Simulation summary

Q: What does rev-vdW-DF2 give for NiI₂(a) → NiI(a) + I(a) on NiSi(111)-Ni/Si?
A: The nickel-iodine distance in the activated complex (bond being broken) is 2.79 Å, the TS imaginary mode frequency with a frozen slab (absolute value) is 25 1/cm, the q_Bader(ads) at the TS is -0.86 e and the ΔE_ZPE‡ for the forward reaction is -0.01 eV.

Task: estimate the r2SCAN+rVV10//PBE0-D3(BJ) result for the gas-phase reaction cyclo[CH(CH2CH3)CH2CH2CH2CH2CH2] → cyclo[CH(CH2CH3)CH2CH2CH2CHCH] + H2 (remark: not checked against measurements).
Answer: ΔH_298K of reaction 124.0 kJ/mol

Task: estimate the RPBE//r2SCAN+rVV10 result for the reaction Br* + H* → HBr(g) (recombinative desorption) at two neighbouring top atoms (Ge-Br and Ge-H) on H-covered Ge(111) surface, apart from the reacting sites (1.25 nm² cell) (remark: not checked against measurements).
Answer: ΔE_rxn (separated products) 1.80 eV

Task: estimate the a collision-limit estimate on PBE0-D3(BJ) result for the gas-phase reaction Hf(nPr)(OMe)3 → Hf(OMe)3 + nPr (remark: not checked against measurements).
Answer: common logarithm of an upper bound on the high-pressure-limit rate constant in s⁻¹ at 200 °C -10.5, common logarithm of an upper bound on the high-pressure-limit rate constant in s⁻¹ at 300 °C -4.9 and common logarithm of an upper bound on the high-pressure-limit rate constant in s⁻¹ at 400 °C -0.9

Q: What does r2SCAN give for an O atom (bonded to 2 In and 1 Ga; 3.36 Å from the defect) at interstitial H (charge -1; as H on metal; nearest metals Zn at 1.5 Å, In at 2.0 Å, In at 3.3 Å, Zn at 3.6 Å and In at 3.7 Å) in amorphous In-Ga-Zn oxide (In:Ga:Zn = 1:1:2) (remark: such values missed their lab check; a learned potential made the glass; usually not the lowest form at this charge; includes a lasting rearrangement of the glass)?
A: The C_Q(¹⁷O) is 4.59 MHz and the asymmetry parameter of the nuclear quadrupole interaction is 0.39.

Task: estimate the DD-RSH-CAM result for a Fᵢ center in LiNbO3-type lithium tantalate (remark: a lower state may be missing; a further charge may be stable; this method missed its lab check).
Answer: q_min (lowest stable charge state) -1 e

Task: estimate the r2SCAN+rVV10 result for the etch step (*O)2SiF2 + CH3F(g) → (*O)SiF3 + *OCH3 (CH3F breaking the Si-O back bond) on α-quartz SiO2(0001) with 9.7 F per nm² (1.44 nm² cell) (remark: charges from the smooth valence density).
Answer: Bader effective charge of the reacting O atom at the reaction's saddle point -1.50 e, Bader effective charge of the reacting Si atom at the reaction's saddle point 3.29 e, Bader effective charge of the reacting C atom at the reaction's saddle point 0.00 e and Bader effective charge of the reacting F atom at the reaction's saddle point -0.77 e

Task: estimate the r2SCAN+rVV10//rev-vdW-DF2 result for the reaction Mo(CH3C(CH2)(CH3)N)((CH3)3CN)(N(CH3)2)2* → Mo((CH3)3CN)(N(CH3)2)2* + CH3C(CH2)(CH3)N* on Si-terminated tetragonal MoSi2(112) (remark: this method puts whole depositions too far uphill; the surface itself rearranges).
Answer: ΔEr (each adsorbed species calculated separately) -1.84 eV